DFT results

PtAu2 [I4/mmm]
functional: r2SCAN
interband part of Im ε(ω) at a photon energy of 3 eV: 10
interband part of Im ε(ω) at a photon energy of 5 eV: 5.4

Gd2Mo2C3 [C2/m]
functional: r2SCAN
interband part of Im ε(ω) at a photon energy of 3 eV: 9.8
interband part of Im ε(ω) at a photon energy of 5 eV: 10

ZrPdZn [P63/mmc]
functional: r2SCAN
interband part of Im ε(ω) at a photon energy of 3 eV: 12
interband part of Im ε(ω) at a photon energy of 5 eV: 8.4

Mg3Zn2Sn [P4/mmm]
functional: r2SCAN
interband part of Im ε(ω) at a photon energy of 3 eV: 9.1
interband part of Im ε(ω) at a photon energy of 5 eV: 2.1

LiAg5Br8 [I-4]
functional: r2SCAN+rVV10
interband part of Im ε(ω) at a photon energy of 0.5 eV: 12
interband part of Im ε(ω) at a photon energy of 0.75 eV: 6.2
interband part of Im ε(ω) at a photon energy of 1 eV: 3.5
interband part of Im ε(ω) at a photon energy of 1.25 eV: 3.0
interband part of Im ε(ω) at a photon energy of 1.5 eV: 2.0
interband part of Im ε(ω) at a photon energy of 2 eV: 0.65

Ni2Cu2Zn3 [Cmmm]
functional: r2SCAN
interband part of Im ε(ω) at a photon energy of 0.5 eV: 57
interband part of Im ε(ω) at a photon energy of 0.75 eV: 27
interband part of Im ε(ω) at a photon energy of 1 eV: 21
interband part of Im ε(ω) at a photon energy of 1.25 eV: 19
interband part of Im ε(ω) at a photon energy of 1.5 eV: 20
interband part of Im ε(ω) at a photon energy of 2 eV: 15

NiAuS2 [P63/mmc]
functional: r2SCAN
interband part of Im ε(ω) at a photon energy of 3 eV: 9.0
interband part of Im ε(ω) at a photon energy of 5 eV: 11

Ca2Yb(BO3)2 [C2/m]
functional: r2SCAN
interband part of Im ε(ω) at a photon energy of 3 eV: 0.99
interband part of Im ε(ω) at a photon energy of 5 eV: 0.24

Zn2In2F7 [C2/m]
functional: r2SCAN
interband part of Im ε(ω) at a photon energy of 0.5 eV: 0.00
interband part of Im ε(ω) at a photon energy of 0.75 eV: 0.00
interband part of Im ε(ω) at a photon energy of 1 eV: 0.00
interband part of Im ε(ω) at a photon energy of 1.25 eV: 0.00
interband part of Im ε(ω) at a photon energy of 1.5 eV: 0.00
interband part of Im ε(ω) at a photon energy of 2 eV: 0.27

Ag5As [Cm]
functional: r2SCAN
interband part of Im ε(ω) at a photon energy of 3 eV: 7.3
interband part of Im ε(ω) at a photon energy of 5 eV: 4.7

ErPt2 Laves phase
functional: r2SCAN
interband part of Im ε(ω) at a photon energy of 3 eV: 14
interband part of Im ε(ω) at a photon energy of 5 eV: 6.1

Y2MgAl [Fm-3m]
functional: r2SCAN
interband part of Im ε(ω) at a photon energy of 3 eV: 12
interband part of Im ε(ω) at a photon energy of 5 eV: 4.7

NiIrGa2 [P4/mmm]
functional: r2SCAN
interband part of Im ε(ω) at a photon energy of 0.5 eV: 59
interband part of Im ε(ω) at a photon energy of 0.75 eV: 20
interband part of Im ε(ω) at a photon energy of 1 eV: 18
interband part of Im ε(ω) at a photon energy of 1.25 eV: 28
interband part of Im ε(ω) at a photon energy of 1.5 eV: 24
interband part of Im ε(ω) at a photon energy of 2 eV: 12

Pd6Cu5Zn [Cmmm]
functional: r2SCAN
interband part of Im ε(ω) at a photon energy of 3 eV: 9.6
interband part of Im ε(ω) at a photon energy of 5 eV: 5.5

SrIrPdSn2 [P4/nmm]
functional: r2SCAN
interband part of Im ε(ω) at a photon energy of 0.5 eV: 62
interband part of Im ε(ω) at a photon energy of 0.75 eV: 49
interband part of Im ε(ω) at a photon energy of 1 eV: 46
interband part of Im ε(ω) at a photon energy of 1.25 eV: 26
interband part of Im ε(ω) at a photon energy of 1.5 eV: 16
interband part of Im ε(ω) at a photon energy of 2 eV: 9.9

Ta4Nb3 [R-3m]
functional: r2SCAN
interband part of Im ε(ω) at a photon energy of 0.5 eV: 23
interband part of Im ε(ω) at a photon energy of 0.75 eV: 8.5
interband part of Im ε(ω) at a photon energy of 1 eV: 7.5
interband part of Im ε(ω) at a photon energy of 1.25 eV: 8.8
interband part of Im ε(ω) at a photon energy of 1.5 eV: 8.8
interband part of Im ε(ω) at a photon energy of 2 eV: 9.2

La5Sn3N [P63/mcm]
functional: r2SCAN
interband part of Im ε(ω) at a photon energy of 0.5 eV: 31
interband part of Im ε(ω) at a photon energy of 0.75 eV: 25
interband part of Im ε(ω) at a photon energy of 1 eV: 22
interband part of Im ε(ω) at a photon energy of 1.25 eV: 18
interband part of Im ε(ω) at a photon energy of 1.5 eV: 13
interband part of Im ε(ω) at a photon energy of 2 eV: 15

Y2ZnTe [R-3m]
functional: r2SCAN+rVV10
interband part of Im ε(ω) at a photon energy of 0.5 eV: 38
interband part of Im ε(ω) at a photon energy of 0.75 eV: 19
interband part of Im ε(ω) at a photon energy of 1 eV: 16
interband part of Im ε(ω) at a photon energy of 1.25 eV: 10
interband part of Im ε(ω) at a photon energy of 1.5 eV: 12
interband part of Im ε(ω) at a photon energy of 2 eV: 8.3

Ag5Al3 [P-1]
functional: r2SCAN
interband part of Im ε(ω) at a photon energy of 0.5 eV: 62
interband part of Im ε(ω) at a photon energy of 0.75 eV: 40
interband part of Im ε(ω) at a photon energy of 1 eV: 34
interband part of Im ε(ω) at a photon energy of 1.25 eV: 30
interband part of Im ε(ω) at a photon energy of 1.5 eV: 28
interband part of Im ε(ω) at a photon energy of 2 eV: 21

Ca2MgAl2 [Immm]
functional: r2SCAN
interband part of Im ε(ω) at a photon energy of 3 eV: 6.0
interband part of Im ε(ω) at a photon energy of 5 eV: 4.2

HfRu2IrB [P4/mmm]
functional: r2SCAN
interband part of Im ε(ω) at a photon energy of 3 eV: 29
interband part of Im ε(ω) at a photon energy of 5 eV: 13

NiPtZnIn [F-43m]
functional: r2SCAN
interband part of Im ε(ω) at a photon energy of 3 eV: 9.2
interband part of Im ε(ω) at a photon energy of 5 eV: 11

Y3RhAg2 [Cmmm]
functional: r2SCAN
interband part of Im ε(ω) at a photon energy of 3 eV: 7.3
interband part of Im ε(ω) at a photon energy of 5 eV: 8.9

FeB-type MnB [Pnma]
functional: r2SCAN
interband part of Im ε(ω) at a photon energy of 3 eV: 13
interband part of Im ε(ω) at a photon energy of 5 eV: 11